Calculated properties

Within r2SCAN+rVV10, a bilayer of H-WSTe (S-W-Te from the bottom) on MoSe2 with its upper layer shifted 5/12 of the cell's long diagonal from AbA AcA stacking (sites lettered from the bottom, anions in capitals, strained to a common lattice, AbA BaB is at 1/3) (remark: not checked against measurements) is found to have an energy relative to AbA BaB stacking of 9.14 meV per unit cell, an interlayer spacing between the facing atomic planes of 3.221 Å and an electrostatic potential step (vacuum above minus below) of 1438.4 mV.

Within RPA@PBEsol on r2SCAN+rVV10 geometries, an antiparallel bilayer of H-MoTe2 in AbA CbC stacking (sites lettered from the bottom, anions in capitals) (remark: not checked against measurements; sensitive to the layer spacing, which this method didn't relax) is found to have an energy relative to AbA BaB stacking of 37.28 meV per unit cell.

Within RPA@PBEsol on r2SCAN+rVV10 geometries, an antiparallel bilayer of WSe2 in AbA CbC stacking (sites lettered from the bottom, anions in capitals) (remark: not checked against measurements; sensitive to the layer spacing, which this method didn't relax) is found to have an energy relative to AbA BaB stacking of 23.86 meV per unit cell.

Within optB86b-vdW, a bilayer of WSSe (S-W-Se from the bottom) on MoSSe (S-Mo-Se from the bottom) in AbA AcA stacking (sites lettered from the bottom, anions in capitals, strained to a common lattice) (remark: not checked against measurements; sensitive to the choice of valence shells) is found to have an energy relative to AbA BaB stacking of 68.88 meV per unit cell and an interlayer spacing between the facing atomic planes of 3.688 Å.

Within optB86b-vdW, WSSe on WSe₂ (bilayer, AbA CbC, Se-W-S bottom to top) (sites lettered from the bottom, anions in capitals, strained to a common lattice) (remark: not checked against measurements; sensitive to the choice of valence shells) is found to have an energy relative to AbA BaB stacking of 27.36 meV per unit cell and an interlayer spacing between the facing atomic planes of 3.344 Å.

a bilayer of WSSe (Se-W-S from the bottom) on MoSe2 in AbA CbC stacking (sites lettered from the bottom, anions in capitals, strained to a common lattice) was studied in LDA (remark: not checked against measurements), where its energy relative to AbA BaB stacking equals 38.82 meV per unit cell, its interlayer spacing between the facing atomic planes equals 3.262 Å, its electrostatic potential step (vacuum above minus below) equals -644.0 mV, its interlayer shear mode of rigid layers equals 9.6 cm-1 and its interlayer breathing mode of rigid layers equals 23.6 cm-1.

an antiparallel bilayer of MoS2 in AbA CbC stacking (sites lettered from the bottom, anions in capitals) was studied in HSE06-D3(BJ) on r2SCAN+rVV10 geometries (remark: not checked against measurements; sensitive to the layer spacing, which this method didn't relax), where its energy relative to AbA BaB stacking equals 17.79 meV per unit cell.

Within optB86b-vdW, a bilayer of MoSSe (S-Mo-Se from the bottom) in AbA CbC stacking (sites lettered from the bottom, anions in capitals) (remark: not checked against measurements; sensitive to the choice of valence shells) is found to have an energy relative to AbA BaB stacking of 18.59 meV per unit cell and an interlayer spacing between the facing atomic planes of 3.184 Å.

Within HSE06-D3(BJ) on r2SCAN+rVV10 geometries, a bilayer of WSSe (S-W-Se from the bottom) on WSSe (Se-W-S from the bottom) in AbA AcA stacking (sites lettered from the bottom, anions in capitals) (remark: not checked against measurements; sensitive to the layer spacing, which this method didn't relax) is found to have an energy relative to AbA BaB stacking of 123.72 meV per unit cell.

a vdW heterobilayer with MoSe₂ as the bottom layer and H-MoSTe as the top layer (S-Mo-Te, S at the interface) in AbA CbC registry (sites lettered from the bottom, anions in capitals, strained to a common lattice) was studied in HSE06-D3(BJ) on r2SCAN+rVV10 geometries (remark: not checked against measurements; sensitive to the layer spacing, which this method didn't relax), where its energy relative to AbA BaB stacking equals 5.03 meV per unit cell.

a bilayer of H-WSTe (Te-W-S from the bottom) on WSe2 in AbA AcA stacking (sites lettered from the bottom, anions in capitals, strained to a common lattice) was studied in LDA (remark: not checked against measurements), where its energy relative to AbA BaB stacking equals 83.05 meV per unit cell, its interlayer spacing between the facing atomic planes equals 3.932 Å and its electrostatic potential step (vacuum above minus below) equals -1311.8 mV.

an antiparallel bilayer of WS2 on MoS2 in AbA AcA stacking (sites lettered from the bottom, anions in capitals, strained to a common lattice) was studied in r2SCAN+rVV10 (remark: not checked against measurements), where its energy relative to AbA BaB stacking equals 67.36 meV per unit cell, its interlayer spacing between the facing atomic planes equals 3.691 Å and its electrostatic potential step (vacuum above minus below) equals 13.7 mV.

an antiparallel bilayer of MoSe2 in AbA CbC stacking (sites lettered from the bottom, anions in capitals) was studied in LDA (remark: not checked against measurements), where its energy relative to AbA BaB stacking equals 34.48 meV per unit cell, its interlayer spacing between the facing atomic planes equals 3.178 Å, its interlayer shear mode of rigid layers equals 12.3 cm-1 and its interlayer breathing mode of rigid layers equals 25.2 cm-1.

Within r2SCAN+rVV10, an antiparallel bilayer of WS2 midway between AbA BaB and AbA CbC stacking (sites lettered from the bottom, anions in capitals) (remark: not checked against measurements) is found to have an energy relative to AbA BaB stacking of 20.30 meV per unit cell and an interlayer spacing between the facing atomic planes of 3.263 Å.

an antiparallel bilayer of MoSe2 on WSe2 in AbA AcA stacking (sites lettered from the bottom, anions in capitals, strained to a common lattice) was studied in rev-vdW-DF2 (remark: not checked against measurements; sensitive to the choice of valence shells), where its energy relative to AbA BaB stacking equals 75.60 meV per unit cell and its interlayer spacing between the facing atomic planes equals 3.756 Å.

Within r2SCAN+rVV10, a bilayer of MoSSe (S-Mo-Se from the bottom) on MoSe2 in AbA AcA stacking (sites lettered from the bottom, anions in capitals, strained to a common lattice) (remark: not checked against measurements) is found to have an energy relative to AbA BaB stacking of 72.40 meV per unit cell, an interlayer spacing between the facing atomic planes of 3.744 Å and an electrostatic potential step (vacuum above minus below) of 678.3 mV.